First-principles data

Task: estimate the r²SCAN result for YScAl₂N₄ (C2, no. 5) (remark: doubtful: it includes the strain energy of another functional's geometry).
Answer: relative energy vs. the Pmm2 ordering with 46% heteroatomic pairs 15.69 meV per atom